DFT results

When a surface Co atom (bonded to H and 9 Co, and to B of the adsorbate; level with the adsorbate-free surface's top heavy atom; one of 2 alike) beside reacted B2H6 (split into B2H5 (on Co) and H (on Co)) on clean Co(0001) (adsorption density 1.19 nm⁻²) is calculated with r²SCAN ΔSCF on r²SCAN+rVV10 geometries (remark: its lab check passed, but had no case like this; other products may be lower; about the mean of a spin-split line), the core-level Co 2p3/2 binding-energy shift (relative to the substrate's own line) is 0.01 eV, the initial-state part of the Co 2p3/2 shift (relative to the substrate's own line) is -0.11 eV and the final-state (screening) part of the Co 2p3/2 shift (relative to the substrate's own line) is 0.12 eV.